| Crystal | Symmetry | System | Method | Remark | Result |
|---|---|---|---|---|---|
| sapphire (aluminum oxide) | - | C_O–La_Al pair, charge +1, spin 1/2, about C1 symmetry, nucleus: Al with 5 O at 1.83 to 1.98 Å and 1 C at 2.26 Å, 2.26 Å from the atom with the most spin | HSE06 hybrid DFT | this charge is never the stable one | ²⁷Al nuclear quadrupole coupling constant (NQCC) -2.94 MHz; EFG asymmetry parameter η 0.60; spin density integrated over the atom's Voronoi cell 0.059 electrons; net s-electron spin within the atom's projector augmented-wave sphere 0.008 electrons; atomic p spin population ρ_p (PAW sphere) 0.016 electrons; integrated d spin density inside the atomic PAW sphere 0.008 electrons |
| wurtzite AlN | P63mc | Hf on Al's site next to a vacancy of Al, charge 0, spin 1, about Cs symmetry, nucleus: Al with 4 N at 1.87 to 1.89 Å, 1.87 Å from the atom with the most spin, mean of 2 alike, the higher in isotropic coupling's size of 2 such | HSE06 hybrid DFT | - | ²⁷Al nuclear quadrupole coupling constant (NQCC) 2.97 MHz; EFG asymmetry parameter η 0.77; spin density integrated over the atom's Voronoi cell 0.000 electrons; net s-electron spin within the atom's projector augmented-wave sphere -0.003 electrons; atomic p spin population ρ_p (PAW sphere) -0.005 electrons; integrated d spin density inside the atomic PAW sphere 0.005 electrons |
| 4H-silicon carbide | P6₃mc | Al_Si–Al_Si pair, 4H polytype, charge -1, spin 1/2, on the hexagonal site of Si and the hexagonal site of Si, about Cs symmetry, nucleus: Al with 4 C at 1.96 to 2.01 Å, part of the defect, 2.0 Å from the atom with the most spin, mean of 2 alike | PBEsol on HSE06 geometries | - | ²⁷Al nuclear quadrupole coupling constant (NQCC) 6.41 MHz; spin density integrated over the atom's Voronoi cell 0.026 electrons |
| monoclinic zirconium dioxide | - | Al_Zr–V_O pair, charge 0, spin 1/2, on the O site with 3 Zr at a mean 2.09 Å, about C1 symmetry, nucleus: Al with 5 O at 1.84 to 2.02 Å, part of the defect, 4.39 Å from the atom with the most spin | DD-PBE0 on HSE06 geometries | - | ²⁷Al nuclear quadrupole coupling constant (NQCC) 8.92 MHz; spin density integrated over the atom's Voronoi cell 0.048 electrons |
| β-gallium(III) oxide | - | Al_Ga–Be_Ga pair, charge +1, spin 1, on the Ga site with 4 O at a mean 1.84 Å and the Ga site with 6 O at a mean 2.00 Å, about C1 symmetry, nucleus: Al with 6 O at 1.89 to 2.00 Å, part of the defect, 4.58 Å from the atom with the most spin | DD-PBE0 on HSE06 geometries | - | ²⁷Al nuclear quadrupole coupling constant (NQCC) 2.36 MHz; spin density integrated over the atom's Voronoi cell 0.000 electrons |
| monoclinic hafnia | P2₁/c | Al_Hf–Zr_Hf pair, charge 0, spin 1/2, about C1 symmetry, nucleus: Al with 6 O at 1.85 to 2.12 Å, part of the defect, 2.12 Å from the atom with the most spin | PBEsol on HSE06 geometries | a lower, rearranged state exists | ²⁷Al nuclear quadrupole coupling constant (NQCC) 5.40 MHz; spin density integrated over the atom's Voronoi cell -0.006 electrons |
| cubic diamond (carbon) | - | Al_C–Sn_C pair, charge 0, spin 1/2, about Cs symmetry, nucleus: Al with 9 C at 1.76 to 2.25 Å and 1 Sn at 2.32 Å, part of the defect, 1.76 Å from the atom with the most spin | HSE06 hybrid DFT | - | ²⁷Al nuclear quadrupole coupling constant (NQCC) -13.2 MHz; EFG asymmetry parameter η 0.17; spin density integrated over the atom's Voronoi cell 0.021 electrons; net s-electron spin within the atom's projector augmented-wave sphere -0.005 electrons; atomic p spin population ρ_p (PAW sphere) 0.015 electrons; integrated d spin density inside the atomic PAW sphere 0.023 electrons |
| cubic Y2O3 | Ia-3 | Al on Y's site next to Hf on Y's site, charge 0, spin 1/2, on the Y site with 6 O at a mean 2.28 Å and the Y site with 6 O at a mean 2.28 Å, about C1 symmetry, nucleus: Al with 4 O at 1.81 to 1.88 Å, part of the defect, 3.37 Å from the atom with the most spin | PBEsol on HSE06 geometries | - | ²⁷Al nuclear quadrupole coupling constant (NQCC) 13.6 MHz; spin density integrated over the atom's Voronoi cell 0.005 electrons |